* 4H-SiC (space group P63mc), interstitial Ti, 4H polytype, charge 0, spin 1, about Cs symmetry: r2SCAN on HSE06 geometries (remark: the ground state is unsure) total spin population on the C atoms 0.53 electrons, total spin population on the Si atoms 0.50 electrons, total spin population on the Ti atoms 0.97 electrons
* bixbyite diindium trioxide, Cu substituting for In, charge 0, spin 1, on the In site with 6 O at a mean 2.18 Å, about S6 symmetry, nucleus: Cu with 6 O at 2.05 to 2.06 Å, part of the defect and with the most spin: PBEsol on HSE06 geometries (remark: transition-metal guests' couplings missed their lab check; the orbital term is left out, and may be large) ⁶³Cu anisotropic hyperfine constant b (A∥ = a + 2b) -17.6 MHz
* monoclinic HfO2 (space group P21/c), Hg on Hf's site, net spin 1 μB at charge -3 and 0 μB at charge -4, in a metastable form at charge -3: DD-r2SCAN (remark: one charge is never the lowest (negative U); it has rearranged away from the named sites; such barriers missed their lab check, and real ones can be far lower) classical activation energy for electron capture at charge -3, from the CC diagram 0.06 eV, activation barrier for capture of an electron at charge -3, Marcus model 0.08 eV
* gaseous FeH(CO)2⁺, triplet, cation of: dicarbonylhydridoiron: ωB97X-D3(BJ) (remark: a ground state's spin is unsure; a structure keeps a stray imaginary mode) distance between Fe and H 1.495 Å, distance from the iron centre to a ligand carbon atom 1.919 Å, C–Fe–C interatomic angle 169 degrees, smallest angle between Fe–C and Fe–H bonds at the same Fe atom 84 degrees, largest C–Fe–H bond angle 85 degrees